Calculated properties

Task: estimate the r2SCAN+rVV10 result for the bismuth platinum telluride BiPt$_2$Te$_2$ (P6$_3$/mmc, #194).
Answer: E$_f$ -0.32 eV per atom

Q: What does r2SCAN give for the calcium copper zinc silicide CaCuZnSi$_2$ (I$\bar{4}$m2, #119)?
A: The E$_f$ is -0.41 eV per atom.

Q: What does r2SCAN give for Sr3Cu8Sn4 (P63mc)?
A: The E$_f$ is -0.28 eV per atom.

Q: What does r2SCAN give for ordered Ba$_{0.5}$Sr$_{0.5}$Mg$_{0.5}$Zn$_{0.5}$ (P4mm, #99)?
A: The E$_f$ is -0.10 eV per atom.

Task: estimate the r2SCAN+rVV10 result for the sodium scandium chromium telluride Na$_3$Sc$_3$CrTe$_8$ (R$\bar{3}$m, #166).
Answer: E$_f$ -1.16 eV per atom

Task: estimate the r2SCAN result for the bismuth magnesium titanium oxide BiMgTiO$_5$ (P2$_1$/c, #14).
Answer: E$_f$ -2.31 eV per atom

Q: What does r2SCAN give for the sodium lead palladium oxide NaPbPdO$_4$ (C2/c, #15)?
A: The E$_f$ is -1.00 eV per atom.

Q: What does r2SCAN give for the hafnium manganese arsenide Hf$_6$MnAs$_2$ (P$\bar{6}$2m, #189)?
A: The E$_f$ is -0.62 eV per atom.

Task: estimate the r2SCAN result for intermetallic V$_3$Ni$_2$Rh$_3$ (Pmmm, #47).
Answer: E$_f$ -0.32 eV per atom

Q: What does r2SCAN give for the potassium indium titanium oxide KInTi$_2$O$_6$ (C2/c, #15)?
A: The E$_f$ is -2.77 eV per atom.

Task: estimate the r2SCAN result for FrRu₂O₈ (R3̄m).
Answer: E$_f$ -0.97 eV per atom

Q: What does r2SCAN give for the calcium scandium rhodium boride Ca$_2$ScRh$_5$B$_2$ (P4/mbm, #127)?
A: The E$_f$ is -0.67 eV per atom.

Task: estimate the r2SCAN result for the silver gold silicide AgAu$_3$Si (Amm2, #38).
Answer: E$_f$ 0.06 eV per atom

Q: What does r2SCAN give for BaAu$_2$GeS$_4$ (C222$_1$, #20)?
A: The E$_f$ is -0.89 eV per atom.

Q: What does r2SCAN give for intermetallic MnRu$_6$Al$_5$ (Cmmm, #65)?
A: The E$_f$ is -0.64 eV per atom.

Q: What does r2SCAN give for intermetallic Cu$_2$Al (I4/mmm, #139)?
A: The E$_f$ is -0.22 eV per atom.
As measured, Cu2Al (phase not stated) has a formation enthalpy of -16.5 kcal/mol (298 K).